{"formula": "CsNa2Se3TaTe", "sg": "No. 8", "xc": "DFT-HSE06", "formation energy per atom [eV/atom]": -1.09}